Computed values

Formula & System & Theory & Remark & Result \\
\hline
an isolated pair of neutral Cu and Hg atoms & lowest electronic state found, relative to the separate atoms & scalar-relativistic Hartree-Fock & not checked against measurements & interaction potential at an internuclear distance of 0.8 Å 482.3 eV; interaction potential at an internuclear distance of 0.9 Å 297.1 eV; interaction potential at an internuclear distance of 1 Å 188.3 eV; interaction potential at an internuclear distance of 1.1 Å 122.1 eV; interaction potential at an internuclear distance of 1.2 Å 80.36 eV; interaction potential at an internuclear distance of 1.3 Å 52.20 eV \\
isolated neutral Y–Sn atom pair & lowest electronic state found, relative to the separate atoms & scalar-relativistic r2SCAN & not checked against measurements & interaction potential at an internuclear distance of 1.3 Å 71.93 eV; interaction potential at an internuclear distance of 1.4 Å 49.19 eV; interaction potential at an internuclear distance of 1.5 Å 33.43 eV; interaction potential at an internuclear distance of 1.6 Å 22.40 eV; interaction potential at an internuclear distance of 1.8 Å 9.527 eV; interaction potential at an internuclear distance of 2 Å 3.272 eV \\